Calculated properties

We ran r²SCAN on orthorhombic Mn2Pd5Si [Pbam, No. 55] and found that its density of states at the Fermi level is 0.22 per eV per atom.